DFT results

Task: estimate the r2SCAN+rVV10 result for the band of the symmetric N-C stretch of CH3 bonded to N (mixed with the rock of CH3 bonded to N; Si-N stretch of N bonded to two C and Si; the higher in wavenumber of 2 such; one mode per cell) at the reacting site after the step O-H* + SiMe2(NMe2)2 → O-SiMe(NMe2)2* + CH4 on amorphous SiO₂ surface model (OH coverage = 4.1 nm⁻²) (1.5 nm² cell) (remark: not checked against measurements; one small patch, and a learned potential made the glass; the product may have lower forms).
Answer: absolute IR intensity A per cell (E-field perpendicular to the surface) 4.3 km/mol